[PBEsol (partly with r2SCAN force constants) + T-matrix and Boltzmann transport] zinc blende gallium(III) arsenide, S on the As site, charge +1, no free-carrier scattering, 1e20 defects/cm³ (remark: the same calculation in r2SCAN missed its lab check on dopants that give free carriers): lattice thermal conductivity at 300 K with defect scattering from the mass difference only = 33.2 W/m·K
[PBEsol (partly with r2SCAN force constants) + T-matrix and Boltzmann transport] 4H-SiC (space group P63mc), Se on C's site, 4H polytype, hexagonal (h) C site, neutral, 1e20 defects/cm³, averaged over directions (remark: the same calculation in r2SCAN missed its lab check; from a small supercell, whose images affect the defect strongly): lattice thermal conductivity at 300 K with defect scattering from the mass difference only = 183 W/m·K, LTC at 300 K with the defect modelled solely by changes in interatomic force constants = 236 W/m·K
[r2SCAN + T-matrix and Boltzmann transport] wurtzite aluminum nitride (space group No. 186), Mg on the Al site, charge -1, no free-carrier scattering, 1e20 defects/cm³ (remark: this method missed its lab check on dopants that give free carriers; the defect's scattering is probably a little low): 300 K lattice thermal conductivity k⊥c = 286 W/m·K, κL ∥ c at 300 K = 263 W/m·K
[HSE06 (partly with r2SCAN force constants) + T-matrix and Boltzmann transport] diamond (carbon), substitutional F, charge +1, no free-carrier scattering (remark: the same calculation in r2SCAN missed its lab check on dopants that give free carriers; from a small supercell, whose images affect the defect strongly): κL at 300 K with 1 × 10¹⁷ defects/cm³ = 2590 W/m·K, lattice thermal conductivity (LTC) with 1 × 10^18 defects/cm^3 at T = 300 K = 2430 W/m·K, κph (T = 300 K, n_def = 1 × 10¹⁹ cm⁻³) = 1690 W/m·K, κ_latt(300 K) at a defect concentration of 1×10²⁰ cm⁻³ = 673 W/m·K
[HSE06 (partly with r2SCAN force constants) + T-matrix and Boltzmann transport] α-Al2O3 (space group R-3c), S on O's site, neutral, 1e20 defects/cm³, averaged over directions (remark: the same calculation in r2SCAN missed its lab check): lattice thermal conductivity at 300 K with a boundary scattering length of 20 nm = 11.1 W/m·K, lattice thermal conductivity at 300 K with a boundary scattering length of 100 nm = 18.0 W/m·K, lattice thermal conductivity at 300 K with a boundary scattering length of 1000 nm = 26.7 W/m·K
[PBEsol (partly with r2SCAN force constants) + T-matrix and Boltzmann transport] beta-silicon nitride, Zn on the Si site, charge -2, no free-carrier scattering, 1e20 defects/cm³, averaged over directions (remark: the same calculation in r2SCAN missed its lab check on dopants that give free carriers; the defect's scattering is probably a little low; may not be converged in the phonon mesh; this method makes the pure crystal's conductivity far too high): LTC at 300 K with the defect modelled solely by changes in interatomic force constants = 85.5 W/m·K
[r2SCAN + T-matrix and Boltzmann transport] α-gallium(III) nitride, Nb on the Ga site, charge +2, no free-carrier scattering, averaged over directions (remark: this method missed its lab check on dopants that give free carriers; the defect's scattering is probably a little low): κL at 300 K with 1 × 10¹⁷ defects/cm³ = 240 W/m·K, lattice thermal conductivity (LTC) with 1 × 10^18 defects/cm^3 at T = 300 K = 239 W/m·K, κph (T = 300 K, n_def = 1 × 10¹⁹ cm⁻³) = 224 W/m·K, κ_latt(300 K) at a defect concentration of 1×10²⁰ cm⁻³ = 155 W/m·K, phonon thermal conductivity at 300 K and a defect density of 1 × 10²¹ cm⁻³ = 65.3 W/m·K
[r2SCAN + T-matrix and Boltzmann transport] cubic BN (boron nitride) (space group No. 216), Al interstitial, charge +3, no free-carrier scattering, 1e20 defects/cm³ (remark: this method missed its lab check on dopants that give free carriers; the defect's scattering is probably a little low): lattice thermal conductivity at 300 K with a boundary scattering length of 20 nm = 43.8 W/m·K, lattice thermal conductivity at 300 K with a boundary scattering length of 100 nm = 86.5 W/m·K, lattice thermal conductivity at 300 K with a boundary scattering length of 1000 nm = 152 W/m·K
[HSE06 (partly with r2SCAN force constants) + T-matrix and Boltzmann transport] diamond-cubic Ge (space group Fd-3m), interstitial Ni, neutral, 1e20 defects/cm³ (remark: the same calculation in r2SCAN missed its lab check; rough, as an atom is too loosely held to be harmonic): lattice thermal conductivity at 300 K with a boundary scattering length of 20 nm = 7.10 W/m·K, lattice thermal conductivity at 300 K with a boundary scattering length of 100 nm = 14.0 W/m·K, lattice thermal conductivity at 300 K with a boundary scattering length of 1000 nm = 24.7 W/m·K
[r2SCAN + T-matrix and Boltzmann transport] rhombohedral ZnInGaO4 (indium gallium zinc oxide) (space group No. 160), H on the O site, ordered model, (1 Ga + 3 Zn)-coordinated O site, charge +1, no free-carrier scattering, averaged over directions (remark: this method missed its lab check on dopants that give free carriers; the defect's scattering is probably a little low; the real, disordered material conducts heat much less well): κL at 300 K with 1 × 10¹⁷ defects/cm³ = 24.8 W/m·K, lattice thermal conductivity (LTC) with 1 × 10^18 defects/cm^3 at T = 300 K = 24.7 W/m·K, κph (T = 300 K, n_def = 1 × 10¹⁹ cm⁻³) = 24.0 W/m·K, κ_latt(300 K) at a defect concentration of 1×10²⁰ cm⁻³ = 20.4 W/m·K, phonon thermal conductivity at 300 K and a defect density of 1 × 10²¹ cm⁻³ = 13.5 W/m·K
[r2SCAN + T-matrix and Boltzmann transport] diamond cubic Si (space group Fd-3m), Sc on Si's site, charge -1, no free-carrier scattering, 1e20 defects/cm³ (remark: this method missed its lab check on dopants that give free carriers; its structure depends on the supercell's size): lattice thermal conductivity at 300 K with defect scattering from the mass difference only = 143 W/m·K, LTC at 300 K with the defect modelled solely by changes in interatomic force constants = 68.1 W/m·K
[r2SCAN + T-matrix and Boltzmann transport] β-gallia (space group No. 12), H interstitial, charge +1, no free-carrier scattering, 1e20 defects/cm³, averaged over directions (remark: this method missed its lab check on dopants that give free carriers; the defect's scattering is probably a little low): lattice thermal conductivity at 300 K with defect scattering from force-constant changes only (defect mass neglected) = 17.5 W/m·K
[PBEsol (partly with r2SCAN force constants) + T-matrix and Boltzmann transport] wurtzite zinc(II) oxide, Au on the Zn site, charge -1, Au relaxed off the site, no free-carrier scattering, 1e20 defects/cm³, averaged over directions (remark: the same calculation in r2SCAN missed its lab check on dopants that give free carriers): lattice thermal conductivity at 300 K with defect scattering from the mass difference only = 29.5 W/m·K
[PBEsol (partly with r2SCAN force constants) + T-matrix and Boltzmann transport] zinc-blende GaP (space group F-43m), Cu on Ga's site, charge -2, no free-carrier scattering, 1e20 defects/cm³ (remark: the same calculation in r2SCAN missed its lab check on dopants that give free carriers; the defect's scattering is probably a little low; the change in the bonds probably reaches beyond the atoms calculated): LTC at 300 K with the defect modelled solely by changes in interatomic force constants = 74.4 W/m·K
[r2SCAN + T-matrix and Boltzmann transport] zinc-blende InP (space group F-43m), interstitial Al, charge +3, no free-carrier scattering (remark: this method missed its lab check on dopants that give free carriers; the defect's scattering is probably a little low): κL at 300 K with 1 × 10¹⁷ defects/cm³ = 63.9 W/m·K, lattice thermal conductivity (LTC) with 1 × 10^18 defects/cm^3 at T = 300 K = 61.2 W/m·K, κph (T = 300 K, n_def = 1 × 10¹⁹ cm⁻³) = 46.2 W/m·K, κ_latt(300 K) at a defect concentration of 1×10²⁰ cm⁻³ = 23.2 W/m·K, phonon thermal conductivity at 300 K and a defect density of 1 × 10²¹ cm⁻³ = 12.0 W/m·K